DFT results

* Sc2HfZn6 (P6/mmm), (10-10) surface, 19.3 Å thick film: HSE06 (remark: doubtful: it includes the strain energy of another functional's geometry) E_surf 1.53 J m⁻²